Simulation summary

When a RbBSe$_3$(001) slab (space group P2$_1$/c) (5.9 Å film) is calculated with PBE (remark: doubtful: it includes the strain energy of another functional's geometry), the surface energy is 0.23 J/m2.
We ran PBEsol on the (100) surface of LaCuOTe (space group P4/nmm) (4.1 Å film) and found that its surface energy is 0.59 J/m2.
We ran MACE-MPA-0 (machine-learned potential) on a LiPtSc$_2$(110) slab (space group Fm-3m) (9.3 Å film) and found that its surface energy is 1.04 J/m2.
When an iridium(IV) oxide(110) slab (space group P4$_2$/mnm) (12.8 Å film) is calculated with r2SCAN, the surface energy is 1.79 J/m2.
We ran MACE-MPA-0 (machine-learned potential) on the (100) surface of TaVN2 (space group Imm2) (8.6 Å film) and found that its surface energy is 2.02 J/m2.
When a GaScO$_3$(100) slab (space group C2/m) (19.0 Å film) is calculated with PBE, the surface energy is 0.51 J/m2.
We ran PBE on a Ga$_5$P$_2$As$_2$Sb(11-20) slab (space group R3m) (4.1 Å film) and found that its surface energy is 0.40 J/m2.
When the (100) surface of TiMoN (space group I-4m2) (6.4 Å film) is calculated with r2SCAN (remark: doubtful: it includes the strain energy of another functional's geometry), the surface energy is 2.00 J/m2.
We ran PET-OMAD-S (machine-learned potential) on a SiGe$_2$N$_4$(010) slab (space group P2$_1$/m) (6.0 Å film) and found that its surface energy is 2.24 J/m2.
When the (110) surface of zinc-blende GaN (space group F-43m) (4.8 Å film) is calculated with PET-OMAD-S (machine-learned potential), the surface energy is 1.95 J/m2.
When a zinc germanium dinitride(11-20) slab (space group R3m) (9.7 Å film) is calculated with rVV10 (remark: doubtful: it includes the strain energy of another functional's geometry), the surface energy is 1.39 J/m2.
We ran MACE-MPA-0 (machine-learned potential) on the (100) surface of CsFe2SiAs (space group I4mm) (3.7 Å film) and found that its surface energy is 0.80 J/m2.
When the (110) surface of rock-salt SnSe (space group Fm-3m) (10.6 Å film) is calculated with r2SCAN (remark: doubtful: it includes the strain energy of another functional's geometry), the surface energy is 0.40 J/m2.
We ran r2SCAN on a (001) slab of neighborite (sodium magnesium trifluoride) (8.0 Å film) and found that its surface energy is 0.78 J/m2.
We ran PET-OMat-S (machine-learned potential) on a ScBa$_2$CAs(11-20) slab (space group P-6m2) (4.2 Å film) and found that its surface energy is 0.26 J/m2.
When a polar orthorhombic zirconium oxide(100) slab (10.5 Å film) is calculated with PBE (remark: doubtful: it includes the strain energy of another functional's geometry), the surface energy is 1.14 J/m2. In the lab, ZrO2 (monoclinic, P21/c) shows a mean surface energy of 2.9 J/m² (surface enthalpy, hydrated surface, averaged over facets, calorimetry on nanoparticles).